{"formula": "hexagonal boron nitride doped with carbon at the B(0,1) and N(-1,-1) sites under an applied strain of (−0.5, −0.5)%", "xc": "ΔSCF with r²SCAN", "energy of the triplet above the ground state [eV]": 1.90}